compound, space group, method, result
BaBiS2F, P4/nmm, r2SCAN shifted to the HSE06 gap + SOC, zero-frequency electronic refractive index 3.44; optical dielectric constant 11.8; real refractive index (589 nm) 3.68; Δn(λ → ∞) 1.213; Δn at 589 nm 1.198; direct optical absorption onset E_onset at 1 μm⁻¹ 0.85 eV
InRh2Te3, "P-3m1, trigonal", r2SCAN, average interband contribution to Im(ε) in the 800–2500 nm range 34